Calculated properties

When bis(tert-butylimido)bis(dimethylamido)molybdenum adsorbed on methyl-terminated amorphous SiO₂ with residual OH (2.8 Si-CH₃ and 1.4 OH per nm²), a model of SiOCH (1.45 nm² supercell) is calculated with rev-vdW-DF2//r²SCAN+rVV10 (remark: not checked against measurements; one patch of a glass that a learned potential made; the slab may have a lower form), the ΔE_ads for the molecularly adsorbed state (negative = stable) is -0.97 eV.